Computed values

| compound | symmetry | case | functional | remark | result |
|---|---|---|---|---|---|
| BeCuGaSe<sub>3</sub> | Cm | p-type carriers | HSE06+SOC | - | peak thermoelectric power factor per relaxation time at 300 K 13 ×10¹⁰ W/(m K² s); peak thermoelectric power factor per relaxation time at 600 K 24 ×10¹⁰ W/(m K² s); peak thermoelectric power factor per relaxation time at 900 K 33 ×10¹⁰ W/(m K² s) |
| chalcopyrite As<sub>2</sub>MgSn | - | n-type conduction | r2SCAN+SOC | - | peak relaxation-time-normalized power factor at 300 K with S at least 100 μV K⁻¹ in absolute value 1.2 ×10¹⁰ W/(m K² s); peak relaxation-time-normalized power factor at 600 K with S at least 100 μV K⁻¹ in absolute value 3.2 ×10¹⁰ W/(m K² s) |
| Ge3Se2S | C2/m | electrons | HSE06+SOC | - | peak relaxation-time-normalized power factor at 300 K with S at least 100 μV K⁻¹ in absolute value 9.7 ×10¹⁰ W/(m K² s) |
| Ca<sub>3</sub>MgO<sub>4</sub> | Pmmm | p-type carriers | HSE06+SOC | - | peak thermoelectric power factor per relaxation time at 300 K 17 ×10¹⁰ W/(m K² s); peak thermoelectric power factor per relaxation time at 600 K 46 ×10¹⁰ W/(m K² s); peak thermoelectric power factor per relaxation time at 900 K 68 ×10¹⁰ W/(m K² s) |
| Al<sub>3</sub>B<sub>4</sub>HoO<sub>12</sub> | R32 | n-type conduction | r2SCAN+SOC | - | peak thermoelectric power factor per relaxation time at 300 K 13 ×10¹⁰ W/(m K² s); peak thermoelectric power factor per relaxation time at 600 K 17 ×10¹⁰ W/(m K² s); peak thermoelectric power factor per relaxation time at 900 K 16 ×10¹⁰ W/(m K² s) |
| ordered ZnSe<sub>0.25</sub>S<sub>0.75</sub> | R3m | p-type carriers | HSE06+SOC | - | peak thermoelectric power factor per relaxation time at 300 K 3.6 ×10¹⁰ W/(m K² s); peak thermoelectric power factor per relaxation time at 600 K 9.6 ×10¹⁰ W/(m K² s); peak thermoelectric power factor per relaxation time at 900 K 17 ×10¹⁰ W/(m K² s) |
| Sc2(CN2)3 | C2/m | electrons | HSE06+SOC | - | peak thermoelectric power factor per relaxation time at 300 K 13 ×10¹⁰ W/(m K² s); peak thermoelectric power factor per relaxation time at 600 K 26 ×10¹⁰ W/(m K² s); peak thermoelectric power factor per relaxation time at 900 K 37 ×10¹⁰ W/(m K² s) |
| Cu<sub>2</sub>Ga<sub>2</sub>SeTe<sub>3</sub> | C2 | p-type carriers | r2SCAN+SOC | The undoped crystal's own electrons and holes change the coefficient by 10 μV/K or more up to 10¹⁹ per cm³ at 900 K, and the second set's often at heavier doping and lower temperature too. Those values hang on the gap, and on giving electrons and holes the same relaxation time. r2SCAN usually makes a gap too narrow. HSE06 gives these bands a gap of 1.19 eV | peak thermoelectric power factor per relaxation time at 300 K 6.0 ×10¹⁰ W/(m K² s); peak thermoelectric power factor per relaxation time at 600 K 23 ×10¹⁰ W/(m K² s); peak thermoelectric power factor per relaxation time at 900 K 45 ×10¹⁰ W/(m K² s) |
| CsIO<sub>3</sub> | R3m | p-type carriers | HSE06+SOC | - | peak thermoelectric power factor per relaxation time at 300 K 3.9 ×10¹⁰ W/(m K² s); peak thermoelectric power factor per relaxation time at 600 K 10 ×10¹⁰ W/(m K² s); peak thermoelectric power factor per relaxation time at 900 K 18 ×10¹⁰ W/(m K² s) |
| Ag2In2Se3S | C2 | holes | HSE06+SOC | - | peak thermoelectric power factor per relaxation time at 300 K 7.6 ×10¹⁰ W/(m K² s); peak thermoelectric power factor per relaxation time at 600 K 25 ×10¹⁰ W/(m K² s); peak thermoelectric power factor per relaxation time at 900 K 42 ×10¹⁰ W/(m K² s) |
| AsCa<sub>3</sub>Sb | Pmmn | p-type carriers | r2SCAN+SOC | The undoped crystal's own electrons and holes change the coefficient by 10 μV/K or more up to 10¹⁸ per cm³ at 900 K, and the second set's often at heavier doping and lower temperature too. Those values hang on the gap, and on giving electrons and holes the same relaxation time. r2SCAN usually makes a gap too narrow. HSE06 gives these bands a gap of 1.19 eV | peak thermoelectric power factor per relaxation time at 300 K 4.7 ×10¹⁰ W/(m K² s); peak thermoelectric power factor per relaxation time at 600 K 10 ×10¹⁰ W/(m K² s); peak thermoelectric power factor per relaxation time at 900 K 16 ×10¹⁰ W/(m K² s) |
| As<sub>2</sub>CaCu<sub>4</sub> | R-3m | n-type conduction | r2SCAN+SOC | The undoped crystal's own electrons and holes change the coefficient by 10 μV/K or more up to 10²¹ per cm³ at 300 K, up to 10²¹ at 600 K and up to 10²¹ at 900 K, and the second set's often at heavier doping and lower temperature too. Those values hang on the overlap, and on giving electrons and holes the same relaxation time. r2SCAN can close a real gap. HSE06 gives these bands no gap | peak thermoelectric power factor per relaxation time at 300 K 2.1 ×10¹⁰ W/(m K² s); peak thermoelectric power factor per relaxation time at 600 K 6.9 ×10¹⁰ W/(m K² s); peak thermoelectric power factor per relaxation time at 900 K 9.6 ×10¹⁰ W/(m K² s) |
| LaMg<sub>2</sub>N<sub>4</sub>Ta | Pmn2<sub>1</sub> | n-type conduction | r2SCAN+SOC | - | peak relaxation-time-normalized power factor at 900 K with S at least 100 μV K⁻¹ in absolute value 15 ×10¹⁰ W/(m K² s) |
| dolomite-type BaTi(BO3)2 | R-3 | electrons | r2SCAN+SOC | - | peak thermoelectric power factor per relaxation time at 300 K 9.1 ×10¹⁰ W/(m K² s); peak thermoelectric power factor per relaxation time at 600 K 16 ×10¹⁰ W/(m K² s); peak thermoelectric power factor per relaxation time at 900 K 23 ×10¹⁰ W/(m K² s) |
| Li2ZrTeO6 | R3 | electrons | r2SCAN+SOC | - | peak thermoelectric power factor per relaxation time at 300 K 12 ×10¹⁰ W/(m K² s); peak thermoelectric power factor per relaxation time at 600 K 32 ×10¹⁰ W/(m K² s); peak thermoelectric power factor per relaxation time at 900 K 53 ×10¹⁰ W/(m K² s) |
| ordered In<sub>0.25</sub>Al<sub>0.75</sub>Sb | P-43m | p-type carriers | HSE06+SOC | - | peak thermoelectric power factor per relaxation time at 300 K 5.4 ×10¹⁰ W/(m K² s); peak thermoelectric power factor per relaxation time at 600 K 16 ×10¹⁰ W/(m K² s); peak thermoelectric power factor per relaxation time at 900 K 34 ×10¹⁰ W/(m K² s) |
| Hf<sub>3</sub>O<sub>12</sub>Sr<sub>4</sub>Zr | P-1 | n-type conduction | HSE06+SOC | - | peak thermoelectric power factor per relaxation time at 300 K 9.8 ×10¹⁰ W/(m K² s); peak thermoelectric power factor per relaxation time at 600 K 33 ×10¹⁰ W/(m K² s); peak thermoelectric power factor per relaxation time at 900 K 60 ×10¹⁰ W/(m K² s) |
| In4AsP3 | P-43m | holes | HSE06+SOC | - | peak thermoelectric power factor per relaxation time at 300 K 10 ×10¹⁰ W/(m K² s); peak thermoelectric power factor per relaxation time at 600 K 35 ×10¹⁰ W/(m K² s); peak thermoelectric power factor per relaxation time at 900 K 69 ×10¹⁰ W/(m K² s) |
| As<sub>2</sub>BaF<sub>8</sub> | C2/m | p-type carriers | r2SCAN+SOC | - | peak thermoelectric power factor per relaxation time at 300 K 11 ×10¹⁰ W/(m K² s); peak thermoelectric power factor per relaxation time at 600 K 16 ×10¹⁰ W/(m K² s); peak thermoelectric power factor per relaxation time at 900 K 18 ×10¹⁰ W/(m K² s) |
| CsMgI3 | P63/mmc | holes | HSE06+SOC | - | peak thermoelectric power factor per relaxation time at 300 K 12 ×10¹⁰ W/(m K² s); peak thermoelectric power factor per relaxation time at 600 K 30 ×10¹⁰ W/(m K² s); peak thermoelectric power factor per relaxation time at 900 K 38 ×10¹⁰ W/(m K² s) |
| Li7NbO6 | R3 | holes | HSE06+SOC | - | peak thermoelectric power factor per relaxation time at 300 K 6.7 ×10¹⁰ W/(m K² s); peak thermoelectric power factor per relaxation time at 600 K 17 ×10¹⁰ W/(m K² s); peak thermoelectric power factor per relaxation time at 900 K 21 ×10¹⁰ W/(m K² s) |
| AgGeP<sub>3</sub>Si | Cm | n-type conduction | HSE06+SOC | - | peak thermoelectric power factor per relaxation time at 300 K 14 ×10¹⁰ W/(m K² s); peak thermoelectric power factor per relaxation time at 600 K 50 ×10¹⁰ W/(m K² s); peak thermoelectric power factor per relaxation time at 900 K 96 ×10¹⁰ W/(m K² s) |
| O<sub>6</sub>PtSr<sub>2</sub>Te | C2/m | p-type carriers | r2SCAN+SOC | - | peak thermoelectric power factor per relaxation time at 300 K 12 ×10¹⁰ W/(m K² s); peak thermoelectric power factor per relaxation time at 600 K 20 ×10¹⁰ W/(m K² s); peak thermoelectric power factor per relaxation time at 900 K 23 ×10¹⁰ W/(m K² s) |
| AlIn<sub>2</sub>P<sub>3</sub> | I-4m2 | p-type carriers | r2SCAN+SOC | - | peak thermoelectric power factor per relaxation time at 300 K 12 ×10¹⁰ W/(m K² s); peak thermoelectric power factor per relaxation time at 600 K 37 ×10¹⁰ W/(m K² s); peak thermoelectric power factor per relaxation time at 900 K 65 ×10¹⁰ W/(m K² s) |